Calculated properties

[r2SCAN] IrNdSi3 (I4mm): CIE 1976 lightness = 78, a* = 1, b* coordinate in CIELAB colour space = 2, metric chroma C*_ab = 2
[r2SCAN] RbMo3Se3 (P63/m): CIE 1976 lightness = 67, a* = 0.00, b* coordinate in CIELAB colour space = -5, metric chroma C*_ab = 5
[r2SCAN] Ir3Mo2Rh3 (Pm): CIE 1976 lightness = 84, a* = 0.00, b* coordinate in CIELAB colour space = -2, metric chroma C*_ab = 2
[r2SCAN] AgSnSr2 (P4/mmm): CIE 1976 lightness = 75, a* = 2, b* coordinate in CIELAB colour space = 0.00, metric chroma C*_ab = 2
[r2SCAN] Ba2ZnIn4Ga3 (P-4m2): CIE 1976 lightness = 82, a* = 0.00, b* coordinate in CIELAB colour space = -3, metric chroma C*_ab = 3
[r2SCAN] YbBe13 (Fm-3c): CIE 1976 lightness = 78, a* = -2, b* coordinate in CIELAB colour space = 8, metric chroma C*_ab = 8
[r2SCAN] MgAu4Zn2 (I4/mmm): CIE 1976 lightness = 91, a* = 0.00, b* coordinate in CIELAB colour space = 6, metric chroma C*_ab = 6
[r2SCAN] O6Ra2ReZn (Fm-3m): CIE 1976 lightness = 48, a* = 0.00, b* coordinate in CIELAB colour space = -8, metric chroma C*_ab = 8
[r2SCAN] RuCuZnGa (F-43m): CIE 1976 lightness = 77, a* = 0.00, b* coordinate in CIELAB colour space = 9, metric chroma C*_ab = 9
[r2SCAN] La2NiGa (P21/m): CIE 1976 lightness = 78, a* = 0.00, b* coordinate in CIELAB colour space = 1, metric chroma C*_ab = 1
[r2SCAN] NbPtSi (Pnma): CIE 1976 lightness = 77, a* = -2, b* coordinate in CIELAB colour space = 4, metric chroma C*_ab = 4
[r2SCAN] Nb4InC2Se (P-6m2): CIE 1976 lightness = 75, a* = 1, b* coordinate in CIELAB colour space = -1, metric chroma C*_ab = 1
[r2SCAN] AuCuInPd (F-43m): CIE 1976 lightness = 83, a* = 0.00, b* coordinate in CIELAB colour space = 26, metric chroma C*_ab = 26
[r2SCAN] CIrPtY2 (P4/mmm): CIE 1976 lightness = 74, a* = 0.00, b* coordinate in CIELAB colour space = 6, metric chroma C*_ab = 6
[r2SCAN] Fe3Nb2Ni (P63/mmc): CIE 1976 lightness = 84, a* = 0.00, b* coordinate in CIELAB colour space = 1, metric chroma C*_ab = 1
[r²SCAN+rVV10] Y6MgTe8 (Fm-3m): CIE 1976 lightness = 43, a* = 2, b* coordinate in CIELAB colour space = -25, metric chroma C*_ab = 25
[r2SCAN] Eu2BN2Cl (R-3m): CIE 1976 lightness = 44, a* = 7, b* coordinate in CIELAB colour space = 9, metric chroma C*_ab = 11
[r2SCAN] La2Ni4Si3P (P4mm): CIE 1976 lightness = 71, a* = 2, b* coordinate in CIELAB colour space = 2, metric chroma C*_ab = 3
[r2SCAN] Au2Sn3Y2 (Cmcm): CIE 1976 lightness = 83, a* = 2, b* coordinate in CIELAB colour space = 3, metric chroma C*_ab = 4
[r2SCAN] LaScAg2Sn2 (P3m1): CIE 1976 lightness = 76, a* = 0.00, b* coordinate in CIELAB colour space = 5, metric chroma C*_ab = 5
[r2SCAN] Y2Mg2Cu (Ibam): CIE 1976 lightness = 84, a* = 0.00, b* coordinate in CIELAB colour space = 3, metric chroma C*_ab = 3
[r2SCAN] In3Pt (Pnma): CIE 1976 lightness = 87, a* = 0.00, b* coordinate in CIELAB colour space = 0.00, metric chroma C*_ab = 0.00
[r²SCAN+rVV10] P2H4I3 (C2/c): CIE 1976 lightness = 65, a* = 0.00, b* coordinate in CIELAB colour space = 16, metric chroma C*_ab = 16
[r2SCAN] Ge2Ni8Si (C2/m): CIE 1976 lightness = 78, a* = 2, b* coordinate in CIELAB colour space = 7, metric chroma C*_ab = 7